{"compound": "Co5Ga6", "space_group": "Immm", "method": "r2SCAN, with independent particles", "thin-film extinction coefficient (k) at λ = 193 nm": 2.74, "optical constant n of the film at a wavelength of 193 nm": 2.26, "thickness for OD 3 at 193 nm [nm]": 38}
{"compound": "In11S16(110)", "space_group": "P-4m2", "method": "DFT (r2SCAN)", "surface energy γ [J m⁻²]": 0.26}